PBEsol+SOC predicts that Hf2Mn3Ge in P63/mmc, no. 194 has a density of states within about 0.4 eV of the Fermi level of 1.081 states/eV per atom, a largest spin moment on one atom of 0.442 μB and a largest orbital moment on one atom, in size of 0.006 μB. HSE03 gives a (101)-oriented TiTa4Mo5 surface in P4/mmm, no. 123 (slab thickness = 9.4 Å) a work function of 3.81 eV. DFT (r2SCAN) gives InScAl2O6 in Cm, no. 8 an energy of formation of -2.97 eV per atom. DD-PBE0 predicts that Hg substituting for Cd in Rb2MgCdF6 in Fm-3m (1 in 4) has a calculated widest gap near the Fermi level of 9.094 eV and a calculated gap between filled and empty levels of 9.094 eV. DFT (PBEsol) predicts that a neutral indium vacancy (V_In) (site 1 of 2) in Pd12In3Sn in P4/mmm, no. 123 (pure-element reservoirs, 32-atom supercell) has a defect formation energy of 3.56 eV. DFT (PBEsol) gives a (100)-oriented LaAg2Zn2 surface in I4/mmm, no. 139 (slab thickness = 6.4 Å) a work function of 3.53 eV. HISS+SOC gives a (001)-oriented Tl2HgGeTe4 surface in I-42m, no. 121 (slab thickness = 10.5 Å) (remark: doubtful: it includes the strain energy of another functional's geometry) a surface energy of 0.54 J/m². r²SCAN+SOC gives a (110)-oriented TiTaMo2 surface in P4mm, no. 99 (slab thickness = 6.7 Å) a calculated band gap of 0.00 eV. DFT (PBEsol) predicts that a (11-20)-oriented NbCoGe surface in P63mc, no. 186 (slab thickness = 6.0 Å) has a density of states within about 0.2 eV of the Fermi level of 0.954 states/eV per atom, a spin polarisation near the Fermi level of -18.57 % and a largest spin moment on one atom of 0.562 μB. DFT (r2SCAN) predicts that a scandium-on-tantalum substitution (Sc_Ta) in Ba2LaTaO6 in C2/m, no. 12 (1 out of 4) has a lattice constant a of 10.59 Å, a lattice constant b of 6.095 Å, a lattice constant c of 6.168 Å, a mean distance from the doped site to its 6 nearest neighbours of 2.103 Å and a change in volume per atom of 0.591 %. hybrid DFT (HSE06) predicts that a neutral aluminum vacancy (V_Al) (next to 6 Al, 3 Cu and 3 Ni) in NiCuAl3 in R3m, no. 160 (simulation box of 35 atoms) has a density of states within about 0.4 eV of the Fermi level of 0.285 states/eV per atom. MS0 gives Nb2Se in C2/m, no. 12 (remark: doubtful: it includes the strain energy of another functional's geometry) an energy of formation of -0.54 eV per atom. DFT (r2SCAN) gives a tungsten-on-chromium substitution (W_Cr) in CrTi2MoN4 in P3m1, no. 156 (1 out of 4) (remark: doubtful: it includes the strain energy of another functional's geometry) a substitution energy of -0.57 eV. HSEsol gives a (010)-oriented CaAuBiSe3 surface in P21/m, no. 11 (slab thickness = 6.0 Å) a calculated smallest direct gap of 2.656 eV. hybrid DFT (HSE06) predicts that In6AlGa3P10 in C2, no. 5 has an energy of mixing from In3Ga2P5 and In3Al2P5 in the I-4m2 structure of 0.563 meV/atom. PBEsol+D3 gives a neutral Ca vacancy (site 1 of 2) in Ca2GeS4 in P21 (28-atom cell, from the pure elements) (remark: doubtful: it includes the strain energy of another functional's geometry) a defect formation energy of 6.20 eV. rMS-RPBEl predicts that an aluminum-on-platinum substitution (Al_Pt) in MgHfPtZn in F-43m, no. 216 (dopant: Al, 25%) has a density of states within about 0.4 eV of the Fermi level of 0.332 states/eV per atom. PBEsol+DMFT predicts that a (001)-oriented Co8Ga surface in I4/mmm, no. 139 (slab thickness = 3.5 Å) has a calculated band gap of 0.00 eV. DFT (r2SCAN) gives a neutral potassium vacancy (V_K) (site 2 of 3) in K3AlO3 in C2/m, no. 12 (pure-element reservoirs, 28-atom supercell) a defect formation energy of 3.37 eV. PET-OMat-S+D3(BJ) (machine-learned potential) predicts that ZrMoWO8 in P3m1, no. 156 (remark: doubtful: the cell and its end members may not have kept one structure) has an energy of mixing from ZrMo2O8 and ZrW2O8 in the P-3m1 structure of 0.760 meV/atom. DFT (PBEsol) predicts that Zr2V3Pt in P63/mmc, no. 194 has a bulk modulus of 182 GPa. r²SCAN+rVV10 gives a (11-20)-oriented CsCrTe2 surface in R-3m, no. 166 (slab thickness = 8.3 Å) (remark: doubtful: it includes the strain energy of another functional's geometry) a surface energy of 0.45 J/m². hybrid DFT (HSE06) gives a neutral gallium vacancy (V_Ga) (site 3 of 6) in Ga6Al2P5As3 in Pm, no. 6 (pure-element reservoirs, 32-atom supercell) (remark: doubtful: it includes the strain energy of another functional's geometry) a defect formation energy of 4.29 eV. DFT (LDA) predicts that BeZnSe2 in Pmc21, no. 26 has a calculated band gap of 2.14 eV. hybrid DFT (HSE06) predicts that CaAg4ZnGa2 in R-3m has a density of states within about 0.2 eV of the Fermi level of 0.284 states/eV per atom. hybrid DFT (HSE06) predicts that a (100)-oriented LiEuO2 surface in Pnma, no. 62 (slab thickness = 16.9 Å) has an ionization potential of 6.19 eV. HISS gives a lead-on-bismuth substitution (Pb_Bi) in Sc4C2Bi in R-3m, no. 166 (1 out of 4) a density of states within about 0.4 eV of the Fermi level of 0.396 states/eV per atom. r²SCAN+SOC predicts that a neutral copper vacancy (V_Cu) (site 3 of 3) in AgCu7 in Cmmm, no. 65 (32-atom simulation cell, Cu-rich chemical potentials) (remark: doubtful: it includes the strain energy of another functional's geometry) has a defect formation energy of 0.96 eV. DFT (PBEsol) gives a fluorine-on-oxygen substitution (F_O) (5-fold site) in Rb3FeO3 in C2/m, no. 12 (1 out of 12) a net spin moment of the cell of 1 μB and a largest spin moment on one atom of 3.397 μB. DFT (r2SCAN) predicts that Zr4H3F in I-42m, no. 121 has a volume of 13.9 Å³ per atom. MACE-MPA-0 (machine-learned potential) predicts that a silicon-on-germanium substitution (Si_Ge) in CoNi5Ge2 in Pbam, no. 55 (1 out of 8) has a substitution energy of -0.65 eV. hybrid DFT (HSE06) predicts that a (110)-oriented Y8RuCu2 surface in C2/m, no. 12 (slab thickness = 9.6 Å) has a work function of 2.96 eV.